Simulation summary

* amorphous InGaZnO4, Zn atom (bonded to 4 O; 3.38 Å from the defect) at an O vacancy holding two H (charge 0; as two H on metals; the missing O was bonded to 3 In and 1 Zn; nearest metals In at 2.1 Å, In at 2.3 Å, Zn at 2.3 Å, In at 2.4 Å and Zn at 2.9 Å): LAK on r2SCAN geometries (remark: such values missed their lab check; a learned potential made the glass; includes a lasting rearrangement of the glass) quadrupole coupling C_Q of ⁶⁷Zn 22.1 MHz